First-principles data

Y4Ir7Ge6 (Im-3m) by PBEsol -> formation energy per atom -0.9 eV atom⁻¹
La4Ag2InGa (R-3m) by PBEsol -> formation energy per atom -0.4 eV atom⁻¹
HfAu8 (I4/mmm) by r²SCAN -> formation energy per atom -0.2 eV atom⁻¹
GdVO4 (P4/nbm) by PBEsol -> formation energy per atom -3.0 eV atom⁻¹